Computed values

formula  system  method  remark  result
cleavage of adsorbed SiCl2I2 into adsorbed SiCl2I and one I adatom on the Si-terminated (021) face of TiSi2 in the C49 structure (lattice constants ordered a < c < b)  -  harmonic transition-state theory on rev-vdW-DF2  this method missed its lab check on barriers; the surface itself rearranges; a bond is so stretched that an adsorbate may be little more than its pieces  lg(k_rev/s⁻¹) at 300 °C, site-normalised, unit coverages 0.1
*BCl2 → *BCl + *Cl over Mo(321)  -  harmonic transition-state theory on rev-vdW-DF2  this method missed its lab check on barriers; no saddle, as the path falls straight to the products; a reactant or product has no intact minimum  lg(k_rev/s⁻¹) at 300 °C, site-normalised, unit coverages -3.6
elementary step SiF* + H* → HF* + Si* on tetragonal WSi2(112) with Si termination  -  harmonic transition-state theory on rev-vdW-DF2  this method missed its lab check on barriers  lg(k_rev/s⁻¹) at 300 °C, site-normalised, unit coverages 7.8
dissociation of adsorbed Co(PF3)4 into adsorbed Co(PF3)3 and PF3 on the Si-terminated CoSi2(111) surface  -  harmonic transition-state theory on rev-vdW-DF2  this method missed its lab check on barriers; the saddle is mainly another motion than the bond's breaking  lg(k_rev/s⁻¹) at 300 °C, site-normalised, unit coverages -8.6
BC* dissociation into B* and C* on the Al-terminated Al3Ti(110) surface  -  harmonic transition-state theory on rev-vdW-DF2  this method missed its lab check on barriers; the surface itself rearranges; the saddle has no imaginary mode on a rigid slab  lg(k_rev/s⁻¹) at 300 °C, site-normalised, unit coverages 9.8
the reaction CH2* → CH* + H* on Ir(111) precovered with 3.9 C per nm²  1.03 nm² cell  harmonic transition-state theory on optB88-vdW//rev-vdW-DF2  the same calculation in rev-vdW-DF2 missed its lab check on clean surfaces' barriers; the layer rearranges into a lower form than its reference; the search may have missed a lower arrangement of the layer  lg(k_rev/s⁻¹) at 300 °C, site-normalised, unit coverages 8.4
the reaction O2* → 2 O* on Ru(0001) precovered with 1.3 chd per nm²  1.59 nm² cell, chd: 1,3-cyclohexadiene  harmonic transition-state theory on RPBE//rev-vdW-DF2  the search may have missed a lower arrangement of the layer; the saddle is mainly another motion than the bond's breaking  lg(k_rev/s⁻¹) at 300 °C, site-normalised, unit coverages -18.1
dissociation of adsorbed SiHI3 into adsorbed SiHI2 and an adsorbed I atom on Si-terminated MnP-type RhSi(011) (axes b < a < c)  -  harmonic transition-state theory on r2SCAN+rVV10//rev-vdW-DF2  the same calculation in rev-vdW-DF2 missed its lab check on barriers; no saddle was found on the path  lg(k_rev/s⁻¹) at 300 °C, site-normalised, unit coverages -3.4; log10 γ at 300 °C, γ = reaction probability per gas-surface collision 0.0
the reaction SiHI3* → SiI3* + H* on Si-terminated tetragonal MoSi2(112)  -  harmonic transition-state theory on RPBE//rev-vdW-DF2  further bonds break past the saddle  lg(k_rev/s⁻¹) at 300 °C, site-normalised, unit coverages -0.4; log10 γ at 300 °C, γ = reaction probability per gas-surface collision -8.7
the reaction Al(C2H5)2(hfac)* → Al(C2H5)2* + hfac* on Al-terminated θ-CuAl2(001)  hfac: hexafluoroacetylacetonate  harmonic transition-state theory on RPBE//rev-vdW-DF2  the surface itself rearranges; the barrier may be too low, as DFT didn't follow the whole path; DFT didn't follow the whole path  lg(k_rev/s⁻¹) at 300 °C, site-normalised, unit coverages 6.1
the reaction CH4* → CH3* + H* on Rh(111)  -  harmonic transition-state theory on RPBE//rev-vdW-DF2  -  lg(k_rev/s⁻¹) at 300 °C, site-normalised, unit coverages 10.0; log10 γ at 300 °C, γ = reaction probability per gas-surface collision -9.4
reaction TaCp(CO)* → Ta(Cp)* + CO* on Si-terminated TaSi2(10-12)  -  harmonic transition-state theory on r2SCAN+rVV10//rev-vdW-DF2  the same calculation in rev-vdW-DF2 missed its lab check on barriers  lg(k_rev/s⁻¹) at 300 °C, site-normalised, unit coverages 6.1
elementary step MoO2(NH)Br* → MoO2Br* + NH* on the Mo/N termination of β-Mo2N(001)  -  harmonic transition-state theory on optB88-vdW//rev-vdW-DF2  the same calculation in rev-vdW-DF2 missed its lab check on barriers  lg(k_rev/s⁻¹) at 300 °C, site-normalised, unit coverages 4.4
H loss from cyclo[C(CH2CH3)CH2CH2CH2CH]* to the surface, giving cyclo[C(CH2CH3)CH2CH2CHCH]* + H*, on Al/Co-terminated CoAl(110)  -  harmonic transition-state theory on RPBE//rev-vdW-DF2  -  lg(k_rev/s⁻¹) at 300 °C, site-normalised, unit coverages 6.7; log10 γ at 300 °C, γ = reaction probability per gas-surface collision -11.6
splitting of surface-bound Si(CH3)3(N(CH3)2) into surface-bound Si(CH3)3 and N(CH3)2 fragments on the (110) face of tungsten  -  harmonic transition-state theory on RPBE//rev-vdW-DF2  only an estimate, as no saddle converged  lg(k_rev/s⁻¹) at 300 °C, site-normalised, unit coverages -4.8; log10 γ at 300 °C, γ = reaction probability per gas-surface collision -19.0
the reaction SiCl3I* → SiCl3* + I* on Sc/Si-terminated ScSi(010) (axes c < a < b)  -  harmonic transition-state theory on r2SCAN+rVV10//rev-vdW-DF2  the same calculation in rev-vdW-DF2 missed its lab check on barriers; the program warned about an electronic state; it probably has a faster way to split; no saddle, as the path falls straight to the products; a reactant or product has no intact minimum  lg(k_rev/s⁻¹) at 300 °C, site-normalised, unit coverages 2.0
the reaction MoH2Cp2* → MoH2(cyclo[CCHCHCHCH])(Cp)* + H* on Si-terminated Mo5Si3(110)  -  harmonic transition-state theory on RPBE//rev-vdW-DF2  the saddle has no imaginary mode on a rigid slab  lg(k_rev/s⁻¹) at 300 °C, site-normalised, unit coverages 0.2; log10 γ at 300 °C, γ = reaction probability per gas-surface collision -13.6
step in which adsorbed AlH(CH3)2Cl and adsorbed RuCl3 react to give adsorbed Al(CH3)2Cl and adsorbed RuHCl3 on Al-terminated RuAl(100)  -  harmonic transition-state theory on RPBE//rev-vdW-DF2  the barrier may be far too high, as the path may not begin at the reactant's lowest pose  lg(k_rev/s⁻¹) at 300 °C, site-normalised, unit coverages -0.7
the reaction Nb(CH3O)* + H* → Nb* + CH3OH* on Si-terminated NbSi2(10-12)  -  harmonic transition-state theory on r2SCAN+rVV10//rev-vdW-DF2  the same calculation in rev-vdW-DF2 missed its lab check on barriers; the surface itself rearranges; a much lower path may exist  lg(k_rev/s⁻¹) at 300 °C, site-normalised, unit coverages 6.4
reaction Ti(CH3CH(CH3)O)4(NH3)* → Ti(CH3CH(CH3)O)3(NH3)* + CH3CH(CH3)O* on N/Ti-terminated TiN(100)  -  harmonic transition-state theory on rev-vdW-DF2  this method missed its lab check on barriers; a lower minimum than the products' lies just after the saddle  lg(k_rev/s⁻¹) at 300 °C, site-normalised, unit coverages 8.3
RhCl(PF3)2 + AlI2 → Rh(PF3)2 + AlClI2 reaction with all species adsorbed on Al/Rh-terminated RhAl(110)  -  harmonic transition-state theory on optB88-vdW//rev-vdW-DF2  the same calculation in rev-vdW-DF2 missed its lab check on barriers; a pose with a barely broken bond is lower; only an estimate, as no saddle converged  lg(k_rev/s⁻¹) at 300 °C, site-normalised, unit coverages 4.9
SiN(CH3)2* + H* → HN(CH3)2* + Si* on the Ni-terminated δ-Ni2Si(100) surface (b < a < c)  -  harmonic transition-state theory on rev-vdW-DF2  this method missed its lab check on barriers; the surface itself rearranges  lg(k_rev/s⁻¹) at 300 °C, site-normalised, unit coverages -1.5
breakdown of Al(CH3)3I already adsorbed on Al/Sc-terminated Al3Sc(111) into Al(CH3)2I* and CH3*  -  harmonic transition-state theory on rev-vdW-DF2  this method missed its lab check on barriers; no saddle, as the path falls straight to the products  lg(k_rev/s⁻¹) at 300 °C, site-normalised, unit coverages 5.5
reaction Ti(CH3)2Cp2* → Ti(cyclo[CCHCHCHCH])(CH3)2(Cp)* + H* on Si-terminated TiSi(210) (axes b < c < a)  -  harmonic transition-state theory on RPBE//rev-vdW-DF2  -  lg(k_rev/s⁻¹) at 300 °C, site-normalised, unit coverages 4.9; log10 γ at 300 °C, γ = reaction probability per gas-surface collision -18.0